First-principles data

## BaPb2Ag3O6 [C2/m]
SOGGA results
density of states within about 0.4 eV of the Fermi level: 0.320 states/eV per atom

## FePSe [P21/c, no. 14], -1.5% uniaxial strain along [001]
GAM results
hole mass (harmonic mean over directions): 0.958 m_e

## HfPdAu6 [C2, no. 5]
MACE-MPA-0 (machine-learned potential) results
shear modulus (Hill average): 30.47 GPa
Young's modulus (Hill average): 85.46 GPa
highest zone-centre vibration of the computed cell: 141.8 cm⁻¹
energy relative to the C2/m order with 50% unlike pairs: 5.548 meV/atom
Poisson's ratio (Hill average): 0.402
longitudinal speed of sound in a polycrystal: 3.303 km/s

## Ba2CoKN [P4/mmm]
BEEF-vdW results
formation energy: 0.18 eV per atom

## CSi5 [R32, no. 155], +1% biaxial strain in the (0001) plane
hybrid DFT (HSE06) results
lattice constant a: 6.227 Å
lattice constant c: 17.56 Å
density: 2.576 g/cm³
mean distance to the nearest neighbour: 2.038 Å
shortest distance from C to its first shell of neighbours: 1.744 Å
longest distance from C to its first shell of neighbours: 1.744 Å

## C5H5FBrN [P21/m, no. 11], at 6 GPa
r²SCAN+D3(BJ) results
volume: 9.3 Å³ per atom

## ScGeIO6 [P312, no. 149]
MACE-MPA-0 (machine-learned potential) results
remark: doubtful: the cell's symmetry or starting geometry may have kept it from a lower structure
formation energy: -1.49 eV per atom

## C10H8N2S2 [P21/c], at 1 GPa
HSE06+D3 results
computed smallest direct gap: 3.891 eV

## Cd3Zn4S5Se2 [R3m, no. 160], on the lattice of Mg3Zn4S5Se2
DFT (r2SCAN) results
hole mass (harmonic mean over directions): 0.504 m_e

## BaAg2SiO3Se [Cmm2, no. 35], -1% biaxial strain in the (100) plane
hybrid DFT (HSE06) results
electron effective mass: 0.34 electron masses

## barium rhodate (BaRhO3) [P63/mmc, no. 194]
OFR2 results
volume: 14.0 Å³ per atom

## CrIrGa [P3m1]
r²SCAN+SOC results
magnetic moment: 1.07 μB per atom

## Na2MgSnSSe3 [Cm]
DFT-PBEsol results
remark: doubtful
hole mass (harmonic mean over directions): 1.075 m_e

## Hf2ZrSeTe5 [P3m1, no. 156]
HSE06+D3(BJ) results
computed band gap: 0.00 eV

## NaNbO2 [P-6m2, no. 187]
PBEsol+DMFT results
largest lasting moment of a d shell in the paramagnet: 0.047 μB
largest instantaneous moment of a d shell: 1.508 μB

## PbHgSeTe [P3m1, no. 156]
BEEF-vdW results
volume: 40.1 Å³ per atom